Simulation summary

Calculations on calcium palladium copper germanide (Ca2PdCu4Ge3) in P-4m2 with DFT (r2SCAN) yield a number of electrons in occupied 4d states per Pd atom of 9.5, a centre of gravity of the occupied Pd 4d states with respect to the Fermi energy of -2.99 eV, a number of electrons in occupied 3d states per Cu atom of 9.7, a centre of gravity of the occupied Cu 3d states with respect to the Fermi energy of -3.28 eV, a number of electrons in occupied 4s states per Ge atom of 1.6 and a centre of gravity of the occupied Ge 4s states with respect to the Fermi energy of -8.71 eV.